Calculated properties

At the MACE-MPA-0 (machine-learned potential) level, Co3Ru2W [P3m1] shows a lowest optical phonon at the zone centre (negative if imaginary) of 61.21 cm⁻¹. At the PBEsol level, FeRu [P4/nmm] shows a density of states within about 0.2 eV of the Fermi level of 1.062 states/eV per atom, a spin polarisation near the Fermi level of 1.45 % and a largest spin moment on one atom of 2.250 μB. At the PBEsol level, SnSi7Ge8 [P-4m2] (remark: doubtful: the gap is so narrow that the bands may be inverted) shows a hole mass (harmonic mean over directions) of 0.137 m_e. At the LDA level, Y2CdS4 [Fd-3m] (at 1.5 GPa) shows a volume of 23.4 Å³/atom. According to PBE, Sr2MnCoO6 [P4/mmm] (+3.6% shear strain between [100] and [001]) has a computed band gap of 0.00 eV. At the PBE level, an atomically thin sheet of VWSe3Te shows a density of states within about 0.2 eV of the Fermi level of 0.438 states/eV per atom, a spin polarisation near the Fermi level of -16.14 % and a largest spin moment on one atom of 0.669 μB. At the LDA level, Al2SrSi2 [P-3m1] shows a density of states within about 0.2 eV of the Fermi level of 0.147 states/eV per atom. According to LDA, SnPd2Ge [Pmn21] has a density of states within about 0.2 eV of the Fermi level of 0.235 states/eV per atom.